Calculated properties

Formula & Symmetry & Case & Functional & Remark & Result \\
\hline
AsSeF & P6$_{3}$mc, no. 186 & - & WC & - & direction-averaged hole mass m$_{h}$ (harmonic mean) 0.801 mₑ; Voigt–Reuss–Hill shear modulus 17.67 GPa; VRH-averaged elastic modulus E 45.16 GPa; stiffness matrix element C11 108.5 GPa; stiffness matrix element C12 33.19 GPa \\
N$_{2}$O & Pnma, no. 62 & at 6 GPa & GAM & doubtful & direction-averaged hole mass m$_{h}$ (harmonic mean) 3.374 mₑ \\
barium scandium bismuth oxide (Ba$_{2}$ScBiO$_{6}$) & Fm-3m, no. 225 & - & LAK & doubtful & direction-averaged hole mass m$_{h}$ (harmonic mean) 1.246 mₑ \\
BiPb$_{2}$SbTe$_{5}$ & P1, no. 1 & - & r2SCAN & doubtful & direction-averaged hole mass m$_{h}$ (harmonic mean) 0.565 mₑ \\
NaSbO$_{3}$ & Cmcm, no. 63 & -1% uniaxial strain along [010] & optB88-vdW & doubtful & direction-averaged hole mass m$_{h}$ (harmonic mean) 1.577 mₑ \\
Xe & Im-3m, no. 229 & at 2 GPa & r²SCAN+D3(BJ) & doubtful & direction-averaged hole mass m$_{h}$ (harmonic mean) 0.987 mₑ \\
lithium niobium oxide (Li$_{7}$NbO$_{6}$) & R3, no. 146 & +1% biaxial strain in the (11-20) plane & LDA & doubtful: the differences between the cells may be largely numerical noise or rounding & direction-averaged hole mass m$_{h}$ (harmonic mean) 1.183 mₑ \\
CaGa2Se2Te2 & Cccm & - & PBEsol & - & direction-averaged hole mass m$_{h}$ (harmonic mean) 0.501 mₑ \\
C$_{10}$H$_{6}$B$_{2}$F$_{4}$N$_{4}$ & C2/m, no. 12 & at 2 GPa & r²SCAN+D3(BJ) & doubtful & direction-averaged hole mass m$_{h}$ (harmonic mean) 2.417 mₑ \\
barium calcium arsenide (Ba$_{2}$CaAs$_{2}$) & Ibam, no. 72 & - & PBEsol & - & direction-averaged hole mass m$_{h}$ (harmonic mean) 0.277 mₑ \\
CaCs$_{2}$ClI$_{3}$ & Immm, no. 71 & - & PBEsol & doubtful & direction-averaged hole mass m$_{h}$ (harmonic mean) 1.414 mₑ \\
RbKZnTe & F-43m & on the lattice of RbKHgTe & PBEsol & - & direction-averaged hole mass m$_{h}$ (harmonic mean) 0.524 mₑ; Voigt–Reuss–Hill shear modulus 8.65 GPa; VRH-averaged elastic modulus E 21.69 GPa; stiffness matrix element C11 22.01 GPa; stiffness matrix element C12 10.97 GPa \\
Hg$_{2}$SiS$_{4}$ & I-42m, no. 121 & - & vdW-DF2 & - & direction-averaged hole mass m$_{h}$ (harmonic mean) 1.127 mₑ; Voigt–Reuss–Hill shear modulus 12.52 GPa; VRH-averaged elastic modulus E 33.94 GPa; stiffness matrix element C11 48.10 GPa; stiffness matrix element C12 30.06 GPa \\
CO2 & Pa-3 & at 1.5 GPa & HSEsol & doubtful & direction-averaged hole mass m$_{h}$ (harmonic mean) 4.019 mₑ \\
NaC$_{9}$H$_{7}$O$_{7}$ & P-1, no. 2 & -0.5% uniaxial strain along [001] & TASK & doubtful & direction-averaged hole mass m$_{h}$ (harmonic mean) 3.011 mₑ \\
SiP$_{2}$O$_{7}$ & P6$_{3}$/m, no. 176 & - & PBEsol & - & direction-averaged hole mass m$_{h}$ (harmonic mean) 1.853 mₑ \\
Ga$_{5}$InTe$_{3}$Se$_{3}$ & Cm, no. 8 & - & rev-vdW-DF2 & - & direction-averaged hole mass m$_{h}$ (harmonic mean) 0.278 mₑ \\
2H-WTe2 & P63/mmc & at 3 GPa & LAK & doubtful & direction-averaged hole mass m$_{h}$ (harmonic mean) 0.420 mₑ \\
Ag2ZnSiO4 & Pc & -1.6% biaxial strain in the (001) plane & r2SCAN & doubtful & direction-averaged hole mass m$_{h}$ (harmonic mean) 2.905 mₑ \\
CH$_{2}$ClI & Pna2$_{1}$, no. 33 & at 4 GPa & r²SCAN+D3(BJ) & doubtful: two programs disagree under rVV10 & direction-averaged hole mass m$_{h}$ (harmonic mean) 1.294 mₑ \\
Mn$_{2}$GeSe$_{4}$ & I-42m, no. 121 & -1.6% uniaxial strain along [001] & PBEsol & doubtful & direction-averaged hole mass m$_{h}$ (harmonic mean) 2.358 mₑ \\
Zn$_{5}$S$_{3}$Se$_{2}$ & R3m, no. 160 & -2.25% uniaxial strain along [0001] & PBEsol & - & direction-averaged hole mass m$_{h}$ (harmonic mean) 0.358 mₑ; strain-induced change in total energy 3.880 meV atom⁻¹; applied uniaxial stress (σ > 0 for tension) -2.470 GPa \\
C14H8S2 & P21/c & at 4 GPa & rVV10 & - & direction-averaged hole mass m$_{h}$ (harmonic mean) 1.567 mₑ \\
Sr$_{5}$N$_{2}$Se$_{2}$ & C2/m, no. 12 & at 2 GPa & PBEsol & - & direction-averaged hole mass m$_{h}$ (harmonic mean) 1.218 mₑ \\
potassium sodium strontium chloride (KNaSr$_{2}$Cl$_{6}$) & R3, no. 146 & +2.25% uniaxial strain along [11-20] & PBEsol & doubtful & direction-averaged hole mass m$_{h}$ (harmonic mean) 1.488 mₑ \\
CuCdHgGaS4 & I-4 & - & r2SCAN & doubtful & direction-averaged hole mass m$_{h}$ (harmonic mean) 0.498 mₑ \\
potassium tin arsenide (KSnAs) & P6$_{3}$mc, no. 186 & - & r2SCAN & - & direction-averaged hole mass m$_{h}$ (harmonic mean) 0.360 mₑ \\
SnZr$_{2}$SiO$_{8}$ & Imm2, no. 44 & - & r2SCAN & - & direction-averaged hole mass m$_{h}$ (harmonic mean) 1.726 mₑ \\
brannerite-type ZnV2O6 & C2/m & - & LDA & - & direction-averaged hole mass m$_{h}$ (harmonic mean) 1.152 mₑ \\
Al$_{3}$GaBN$_{5}$ & R3m, no. 160 & - & r2SCAN & - & direction-averaged hole mass m$_{h}$ (harmonic mean) 0.678 mₑ \\
Be$_{3}$Cd$_{5}$S$_{7}$Te & Cm, no. 8 & -3% uniaxial strain along [010] & PBEsol & - & direction-averaged hole mass m$_{h}$ (harmonic mean) 0.495 mₑ; strain-induced change in total energy 4.411 meV atom⁻¹; applied uniaxial stress (σ > 0 for tension) -2.126 GPa \\
YbLaSe$_{2}$S & Cmc2$_{1}$, no. 36 & +2.25% uniaxial strain along [010] & PBEsol & 4f levels left out & direction-averaged hole mass m$_{h}$ (harmonic mean) 0.477 mₑ; strain-induced change in total energy 2.078 meV atom⁻¹; applied uniaxial stress (σ > 0 for tension) 1.249 GPa \\